DFT results

## LiPd3H4 (Pbam)
anisotropic Eliashberg theory in r2SCAN results
anisotropic Migdal–Eliashberg critical temperature T_c calculated with r²SCAN: 9.7 K